{"formula": "monoclinic ZnFeO(PO4)", "sg": "No. 9", "xc": "r2SCAN+U and HSE06", "ε∞": 3.55, "lattice contribution to the permittivity ε_latt": 12.5, "optical index n": 1.89, "refractive index anisotropy (Δn)": 0.241, "normal-incidence reflectance below the band gap": 0.094, "electronic dipole polarizability [Å³ per formula unit]": 10.2}
{"formula": "tetragonal MgZnSn2As4", "sg": "No. 82", "xc": "r2SCAN and r2SCAN+rVV10", "ε∞": 11.5, "lattice contribution to the permittivity ε_latt": 2.26, "optical index n": 3.40, "refractive index anisotropy (Δn)": 0.055, "normal-incidence reflectance below the band gap": 0.297, "electronic dipole polarizability [Å³ per formula unit]": 38.9}
{"formula": "monoclinic KDyP4O12", "sg": "No. 15", "xc": "r2SCAN", "ε∞": 2.60, "optical index n": 1.61, "refractive index anisotropy (Δn)": 0.008, "normal-incidence reflectance below the band gap": 0.055, "electronic dipole polarizability [Å³ per formula unit]": 19.4, "highest polar LO phonon frequency [cm⁻¹]": 1357}
{"formula": "cubic ZnRh2Se4", "sg": "No. 227", "xc": "HSE06", "ε∞": 11.7, "optical index n": 3.42, "refractive index anisotropy (Δn)": 0.000, "normal-incidence reflectance below the band gap": 0.299, "electronic dipole polarizability [Å³ per formula unit]": 26.6}
{"formula": "monoclinic Nb2O2(Se2O5)(SeO3)2", "sg": "No. 7", "xc": "r2SCAN", "ε∞": 4.20, "lattice contribution to the permittivity ε_latt": 11.1, "optical index n": 2.05, "refractive index anisotropy (Δn)": 0.132, "normal-incidence reflectance below the band gap": 0.118, "electronic dipole polarizability [Å³ per formula unit]": 34.1}
{"formula": "tetragonal LiCuO", "sg": "No. 139", "xc": "HSE06", "ε∞": 4.54, "optical index n": 2.13, "refractive index anisotropy (Δn)": 0.098, "normal-incidence reflectance below the band gap": 0.131, "electronic dipole polarizability [Å³ per formula unit]": 4.35}
{"formula": "monoclinic CuPdF4", "sg": "No. 14", "xc": "HSE06", "ε∞": 2.81, "optical index n": 1.68, "refractive index anisotropy (Δn)": 0.196, "normal-incidence reflectance below the band gap": 0.064, "electronic dipole polarizability [Å³ per formula unit]": 7.04}
{"formula": "orthorhombic AgScSnS4", "sg": "No. 74", "xc": "r2SCAN", "ε∞": 8.24, "lattice contribution to the permittivity ε_latt": 6.66, "optical index n": 2.87, "refractive index anisotropy (Δn)": 0.118, "normal-incidence reflectance below the band gap": 0.234, "electronic dipole polarizability [Å³ per formula unit]": 26.3}
{"formula": "orthorhombic NiPNO5", "sg": "No. 31", "xc": "HSE06", "ε∞": 2.77, "optical index n": 1.66, "refractive index anisotropy (Δn)": 0.118, "normal-incidence reflectance below the band gap": 0.062, "electronic dipole polarizability [Å³ per formula unit]": 9.79}
{"formula": "monoclinic Bi2MgRuO6", "sg": "No. 14", "xc": "r2SCAN and HSE06", "ε∞": 6.37, "lattice contribution to the permittivity ε_latt": 33.5, "optical index n": 2.52, "refractive index anisotropy (Δn)": 0.175, "normal-incidence reflectance below the band gap": 0.187, "electronic dipole polarizability [Å³ per formula unit]": 19.0}
{"formula": "V2SiO5", "sg": "Fddd", "xc": "HSE06", "ε∞": 3.86, "optical index n": 1.97, "refractive index anisotropy (Δn)": 0.108, "normal-incidence reflectance below the band gap": 0.106, "electronic dipole polarizability [Å³ per formula unit]": 10.5}
{"formula": "orthorhombic Sr3LaZnRuO8", "sg": "No. 38", "xc": "HSE06", "ε∞": 4.53, "optical index n": 2.13, "refractive index anisotropy (Δn)": 0.037, "normal-incidence reflectance below the band gap": 0.130, "electronic dipole polarizability [Å³ per formula unit]": 25.0}
{"formula": "monoclinic Zn2(PO4)F", "sg": "No. 15", "xc": "HSE06", "ε∞": 2.84, "optical index n": 1.68, "refractive index anisotropy (Δn)": 0.021, "normal-incidence reflectance below the band gap": 0.065, "electronic dipole polarizability [Å³ per formula unit]": 7.95}
{"formula": "orthorhombic AgTeO2(NO3)", "sg": "No. 60", "xc": "r2SCAN", "ε∞": 4.03, "lattice contribution to the permittivity ε_latt": 9.78, "optical index n": 2.01, "refractive index anisotropy (Δn)": 0.111, "normal-incidence reflectance below the band gap": 0.112, "electronic dipole polarizability [Å³ per formula unit]": 12.6}
{"formula": "monoclinic HfTeO5", "sg": "No. 15", "xc": "HSE06", "ε∞": 3.90, "optical index n": 1.98, "refractive index anisotropy (Δn)": 0.124, "normal-incidence reflectance below the band gap": 0.107, "electronic dipole polarizability [Å³ per formula unit]": 10.3}
{"formula": "tetragonal GdBi2O4Cl", "sg": "No. 123", "xc": "r2SCAN and PBEsol", "ε∞": 5.76, "lattice contribution to the permittivity ε_latt": 21.1, "optical index n": 2.40, "refractive index anisotropy (Δn)": 0.153, "normal-incidence reflectance below the band gap": 0.170, "electronic dipole polarizability [Å³ per formula unit]": 19.9}